Computed values

| formula | space group | functional | result |
|---|---|---|---|
| InSe₄SnZn | Imma, no. 74 | r2SCAN+rVV10 | mean Bader basin volume (Zn) 15.5 Å³; mean Bader basin volume (In) 16.6 Å³; mean Bader basin volume (Sn) 19.1 Å³; mean Bader basin volume (Se) 31.1 Å³ |
| BaCaCuGa | R3m, no. 160 | r2SCAN+rVV10 | electrons per atom (filled shells, Ba 5p) 6.0; band centre from the Fermi level (filled shells, Ba 5p) -14.23 eV; electrons per atom (filled shells, Cu 3d) 9.8; band centre from the Fermi level (filled shells, Cu 3d) -3.13 eV; electrons per atom (filled shells, Ga 4s) 1.6; band centre from the Fermi level (filled shells, Ga 4s) -6.12 eV |